First-principles data

With SevenNet-0 (machine-learned potential), we obtain for Ge4SSeTe2 (No. 12) a B0 of 60 GPa. With GGA-PBEsol, we obtain for Ba4CuAuSb2 (P4/mmm) a B0 of 35 GPa. Calculations on Cd2FePt3 (No. 123) with HSE yield a B0 of 163 GPa. With MACE-MPA-0 (machine-learned potential), we obtain for Ca3Mn2CoRu3As6 (F222) a B0 of 65 GPa. With PET-OMat-S (machine-learned potential), we obtain for Co2Ti (No. 12) a B0 of 171 GPa. Calculations on SSeSn3Te (No. 12) (C2-ordered, unlike-pair fraction 57%) with PET-OMAD-S (machine-learned potential) yield a B0 of 50 GPa. With HSE06+D3(BJ), we obtain for C14H8S2 (No. 14) a B0 of 11 GPa. Calculations on In3Ti2 (No. 83) with MACE-MPA-0 (machine-learned potential) yield a B0 of 88 GPa. With r²SCAN, we obtain for LaLiCdAs2 (P3m1) a B0 of 60 GPa. With SevenNet-l3i5+D3(BJ) (machine-learned potential), we obtain for C24H15F6O8BiS8 (P-1) a B0 of 13 GPa. Calculations on SnSi5N8 (F-43m) with HSE yield a B0 of 298 GPa. Calculations on Cu6LuN8 (No. 225) with r²SCAN yield a B0 of 152 GPa. With AM05, we obtain for Mg5RhZn (No. 123) a B0 of 57 GPa. Calculations on LuSbO4 (I41/amd) with GGA-PBEsol yield a B0 of 138 GPa. Calculations on Ag3HfNaS4 (No. 215) with MACE-MPA-0 (machine-learned potential) yield a B0 of 32 GPa. Calculations on NiAgAl5 (R3m) with PET-OMat-S (machine-learned potential) yield a B0 of 90 GPa.